Simulation summary

rhombohedral MgThO$_3$ (space group R3c) by DFT-HSE06 -> theoretical minimum vertical gap between the valence and conduction bands 6.28 eV
tetragonal Fe$_4$Co$_2$NiIr (space group P4/mmm) by DFT-r2SCAN -> magnetic moment 2.23 μB/atom